First-principles data

| compound | symmetry | case | functional | remark | result |
|---|---|---|---|---|---|
| HfCl4 | P2/c | - | RPBE//rev-vdW-DF2 | not checked against measurements; has imaginary modes | heat of formation at 298 K from solid hafnium and Cl2 gas at 1 bar, with harmonic phonons -1.753 eV per atom |
| initially bare InP(110), after adsorbing 5.4 F per nm² | - | removal of one surface atom as In(g), 1.47 nm² cell | HSE06//r²SCAN+rVV10 | not checked against measurements; a rebuilt layer, which a real surface needn't reach; an upper bound | E_rem, lowest value among the sites found, any ligands sourced from the surface 5.44 eV |